Calculated properties

contact with 2 atomic layers of ZnSe sandwiched between Al and GaAs(110); DFT (PBEsol); work of separation: 1.11 J/m2
NiSi2–Si junction (type A, Pt layer first, Sb fraction 1/3 in atomic layer 0, doping density N = 3 × 10²⁰ cm⁻³); PBE; work of separation: 2.15 J/m2; depth of the electron chemical potential in the slab's own bands: 0.00 eV; log10 of the n-type specific contact resistance: -9.26 Ω cm²; log₁₀ of the contact resistivity for p-type doping: -8.69 Ω cm²
Sc3Si5 on silicon doped at 3 × 10²⁰ cm⁻³ with phosphorus occupying 1/3 of the sites in plane 1; DFT (PBEsol); work of separation: 2.55 J/m2
TiN/HfO2 (2.4 nm)/SiO2 (0.5 nm) with 2 C and 1 N in the oxygen plane; DFT (PBE); work of separation: 8.23 J/m2
HfN on 2.83 nm HfO2 and 0.5 nm SiO2, cap plane with 1 Al, oxygen plane with 2 C and 1 N; PBEsol rigid separation; work of separation: 8.26 J/m2
NbN electrode on HfO2/SiO2 (1.8 nm/1 nm) with 1 cap-plane Mg, 2 oxygen-plane N and 2 of the second-plane sites unoccupied; DFT (PBEsol); work of separation: 5.33 J/m2
Zr3Si5–Si junction with doping density N = 2.5 × 10²⁰ cm⁻³; DFT (PBE); work of separation: 2.32 J/m2
CoSi2–Si junction (type B, doping density N = 3 × 10²⁰ cm⁻³); DFT (PBE); work of separation: 2.79 J/m2